tetragonal PbTiO3 (space group P4mm) was studied in HSE06, where its assured hole DOS mass mdh calculated with the HSE06 hybrid functional equals 0.94 m0.